DFT results

Calculations on a neutral cesium monovacancy in tetragonal Cs2PtCl4 (cesium tetrachloroplatinate(II)) [P4/mmm] (28-atom host supercell, chemical potentials taken from the elemental phases) with r2SCAN+rVV10 yield a defect formation energy of 5.1 eV.
With DFT (PBEsol), we obtain for a neutral arsenic monovacancy (site 3 of 6) in monoclinic Ga5BAs6 [Cm] (72-atom host supercell, chemical potentials taken from the elemental phases) (remark: doubtful) a defect formation energy of 2.5 eV.
Calculations on a neutral O vacancy (site 1 of 2) in K2Zn3O4 [C2/c] (36-atom cell, from the pure elements) with r2SCAN meta-GGA yield a defect formation energy of 4.1 eV.
Calculations on a neutral titanium monovacancy in tetragonal Sc4TiN5 [I4/mmm] (50-atom host supercell, chemical potentials taken from the elemental phases) with r2SCAN meta-GGA yield a defect formation energy of 4.4 eV.
With r2SCAN meta-GGA, we obtain for a neutral barium monovacancy in tetragonal Ba4Sr5Ir [I4/mmm] (30-atom host supercell, chemical potentials taken from the elemental phases) a defect formation energy of 1.0 eV.
Calculations on neutral interstitial oxygen in monoclinic Rb2Zn2OS2 [C2/m] (28-atom host supercell, chemical potentials taken from the elemental phases) with DFT (PBEsol) yield a defect formation energy of -0.7 eV.
With HSE06 hybrid DFT, we obtain for neutral copper on the silver site (next to 6 Ag and 6 Cu) in trigonal Ag5Cu4 [P31m] (27-atom cell, Ag-rich growth conditions) (remark: doubtful: it includes the strain energy of another functional's geometry) a defect formation energy of -0.2 eV.
With MACE-MPA-0 (machine-learned potential), we obtain for a neutral Ge vacancy (site 1 of 3) in Sr2PtNi3Ge4 [P-4m2] (30-atom cell, from the pure elements) a defect formation energy of 1.6 eV.
With GAM, we obtain for a neutral Ge-on-Co antisite (site 2 of 2) in CoGeO3 [C2/c] (40-atom cell, from the pure elements) (remark: doubtful: it includes the strain energy of another functional's geometry) a defect formation energy of 0.0 eV.
Calculations on a neutral F interstitial in SrCaCr2O8 [I-4m2] (36-atom cell, from the pure elements) with optPBE-vdW (remark: doubtful: it includes the strain energy of another functional's geometry) yield a defect formation energy of 0.0 eV.
With HSE06 hybrid DFT, we obtain for a neutral boron monovacancy in orthorhombic YB [Cmcm] (36-atom cell, B-rich growth conditions) (remark: doubtful: it includes the strain energy of another functional's geometry) a defect formation energy of 2.3 eV.
Calculations on a neutral tungsten monovacancy (site 2 of 3) in monoclinic W3Si5C8 [Cm] (32-atom host supercell, chemical potentials taken from the elemental phases) with optPBE-vdW (remark: doubtful: it includes the strain energy of another functional's geometry) yield a defect formation energy of 1.7 eV.